Calculated properties

Q: What does SevenNet-0 (machine-learned potential) give for ordered Hf0.75Ti0.25Br2.5I0.5 (Cm, monoclinic) (remark: doubtful: it includes the strain energy of another functional's geometry)?
A: The energy of mixing from Ti2Br5I and Hf2Br5I in the Amm2 structure is -14.53 meV/atom.

Q: What does SevenNet-0 (machine-learned potential) give for ordered Hf0.5Ti0.5Br2.5I0.5 (Cm, monoclinic) (remark: doubtful: it includes the strain energy of another functional's geometry)?
A: The energy of mixing from Ti2Br5I and Hf2Br5I in the Amm2 structure is -25.32 meV/atom.